DFT results

Task: estimate the HSE06 hybrid DFT result for the barium strontium titanium oxide Ba$_3$Sr$_5$Ti$_8$O$_{24}$ (space group P4/mmm).
Answer: high-frequency dielectric constant 5.21, refr. index 2.28, double refraction 0.001, sub-gap reflectivity R 0.153 and electronic polarisability 68.2 Å³ per formula unit

Task: estimate the r2SCAN meta-GGA result for indium niobate (InNbO$_4$) (space group C2/m).
Answer: vibrational Helmholtz free energy at 50 K 67 meV atom⁻¹, vibrational Helmholtz free energy at 100 K 65 meV atom⁻¹, vibrational Helmholtz free energy at 200 K 56 meV atom⁻¹, vibrational Helmholtz free energy at 298 K 39 meV atom⁻¹, vibrational Helmholtz free energy at 600 K -49 meV atom⁻¹ and vibrational Helmholtz free energy at 1000 K -222 meV atom⁻¹